Calculated properties

CaN9 (P-1, no. 2)
functional: DFT (r2SCAN)
average volume per atom: 17.9 A^3/atom

CdBaTe2 (Pnma, no. 62)
functional: DFT (r2SCAN)
average volume per atom: 37.8 A^3/atom

Ba3GeO (Pnma, no. 62)
functional: r2SCAN+rVV10
average volume per atom: 30.5 A^3/atom

YbAl26B54 (P6/mmm)
functional: DFT (r2SCAN)
average volume per atom: 8.6 A^3/atom